Calculated properties

| Formula | Space group | Case | Theory | Remark | Substitution energy [eV] |
|---|---|---|---|---|---|
| orthorhombic TiMo3Te8 (titanium molybdenum telluride) | #25 | Sb_Te (site 3 of 4), 1 in every 16 substituted | rVV10 | - | 1.08 |
| orthorhombic K2CuBr3 (potassium copper bromide) | #62 | I_Br (site 1 of 3), 1 in every 24 substituted | SCAN+rVV10 | doubtful: it includes the strain energy of another functional's geometry | 0.60 |
| cubic Rh-Pt compound Rh7Pt | #225 | Ni_Pt, 1 in every 4 substituted | PBEsol | - | 0.34 |
| tetragonal B1 Co1 N1 Sc1 | #129 | In_Sc, 1 in every 8 substituted | mBEEF | - | 5.00 |
| δ′-NbN | - | Zn_Nb, 1 in every 18 substituted | PET-MAD-S 1.6 (machine-learned potential) | - | 2.45 |
| monoclinic La5 P4 S1 | #12 | B_P (site 1 of 2), 1 in every 12 substituted | r²SCAN | - | 4.59 |
| tetragonal BaLa2ZnO5 (barium lanthanum zinc oxide) | #140 | Sr_Ba, 1 in every 4 substituted | PET-MAD-S 1.6 (machine-learned potential) | - | 0.33 |
| tetragonal Sr-Mg-In compound SrMg2In9 | #123 | Au_Mg, 1 in every 8 substituted | PBEsol | - | 0.23 |
| tetragonal La2Pd4Al3Si (lanthanum palladium aluminum silicide) | #115 | In_Pd (site 2 of 3), 1 in every 16 substituted | MS0 | doubtful: it includes the strain energy of another functional's geometry | 1.11 |
| rhombohedral In3Te4 (indium telluride) | #166 | Cd_In (site 1 of 2), 1 in every 12 substituted | r2SCAN+D3(BJ) | - | 0.04 |
| monoclinic As1 S2 Sb2 | #12 | Rh_Sb (3-fold site), 1 in every 12 substituted | HSE06+D3(BJ) | doubtful: it includes the strain energy of another functional's geometry | 0.23 |
| Cd2HgSeTe2 | C2 | Sb substituting for Te, 1 in 8 | r2SCAN+D3(BJ)-ATM+SOC | doubtful: it includes the strain energy of another functional's geometry | 1.23 |
| NiAs-type PtSn | #194 | As_Sn, 1 in every 24 substituted | vdW-DF2 | - | 0.72 |
| tetragonal ZrSnSe4 (zirconium tin selenide) | #82 | Ga_Sn, 1 in every 5 substituted | HSE06 | - | 0.91 |
| La3Ga4Cl | I4/mcm | Se substituting for Cl, 1 in 4 | HSE06 | - | -0.45 |
| trigonal ordered Sc0.5Al0.5N | #156 | Sn_Al (site 1 of 2), 1 in every 8 substituted | SevenNet-0 (machine-learned potential) | - | 2.75 |
| orthorhombic Ti-Ir-Al compound TiIr2Al8 | #71 | Au_Ir, 1 in every 6 substituted | SevenNet-l3i5 (machine-learned potential) | - | 2.16 |
| cubic Ba-Ca-Zn-In compound BaCaZnIn | #216 | Na_Ca, 1 in every 8 substituted | PBEsol | doubtful | 0.82 |
| hexagonal ZrTa2AlC2 (zirconium tantalum aluminum carbide) | #194 | Hf_Zr, 1 in every 8 substituted | PET-OMat-S (machine-learned potential) | - | -0.10 |
| InAl5Sb6 | P3m1 | Pb substituting for In, 1 in 4 | r²SCAN | - | 1.26 |
| trigonal TaSi2 (tantalum silicide) | #151 | Al_Ta, 1 in every 9 substituted | r2SCAN+SOC | doubtful: it includes the strain energy of another functional's geometry | 3.23 |
| tetragonal ordered Sn0.125Ge0.625Si0.25 | #82 | Al_Sn, 1 in every 5 substituted | r2SCAN+rVV10 | - | 0.13 |
| orthorhombic C2 Si1 Ti1 | #26 | vanadium on the titanium site, 1 in every 8 substituted | TM | - | 1.09 |
| rhombohedral B1 Na1 S2 | #167 | As_S (2-fold site), 1 in every 24 substituted | PBEsol | - | 2.73 |
| β-Nb2C | - | Ce_Nb, 1 in every 18 substituted | optB86b-vdW | doubtful: it includes the strain energy of another functional's geometry | 2.27 |
| MAX-phase V2GaC | - | Co_Ga, 1 in every 8 substituted | r²SCAN | - | 1.17 |
| hexagonal C1 La3 Sb1 | #194 | Bi_Sb, 1 in every 6 substituted | PBEsol | - | 0.31 |
| tetragonal K1 La1 Na1 Nb1 O5 | #129 | Hf_Nb, 1 in every 4 substituted | HSE06 | doubtful: the cell isn't fully relaxed | 2.19 |
| PdNiIn4 | Fmmm | Mg substituting for In, 1 in 16 | PBEsol | - | -0.28 |
| rhombohedral Mo-Ni-Al compound MoNiAl10 | #148 | Fe_Ni, 1 in every 4 substituted | PBEsol | - | -0.31 |
| monoclinic Ba3YSb3 (barium yttrium antimonide) | #15 | Rb_Ba (4-fold site), 1 in every 12 substituted | HSE06 | - | 2.12 |
| orthorhombic Sr-Pt-Ag compound Sr2Pt5Ag5 | #47 | Au_Pt (next to 5 Ag and 3 Pt), 1 in every 10 substituted | mBEEF | doubtful: it includes the strain energy of another functional's geometry | -0.10 |